Calculated properties

| compound | space group | case | functional | remark | result |
|---|---|---|---|---|---|
| silicon | Fd-3m, no. 227 | Si PKA, struck atom bonded to 4 Si, 144 atoms per cell, 0 K, momentum transfer along [0.77 -1 0.16], 43° off the direction to a bonded atom, Si lying 3.8 Å downrange at a lateral offset of 0.7 Å | r2SCAN molecular dynamics | not checked against measurements; may be too low, as the damage wasn't relaxed; from the kinematics of one head-on collision with a free atom | minimum Xe ion energy to give the threshold recoil (for any lasting damage) 23.6 eV; minimum electron energy to give the threshold recoil (for any lasting damage) 153 keV |
| first transition state in the aqueous cleavage of the Si-Si bond of Si(SiH3)(NH2)(OH)-SiH3 (a cluster model of silicon with nitrogen) by water | - | 3 further explicit waters, in pure water, associative path; at this point: Si-O forms and 2 H transfers | ωB97M-V/SMD//B3LYP-D4 | - | Si-Si Wiberg bond order (bond to the leaving group) 0.93; intrinsic atomic orbital charge on the central Si 0.98 e; intrinsic atomic orbital charge on the leaving Si 0.35 e; Si-O Wiberg bond order (forming bond) 0.24 |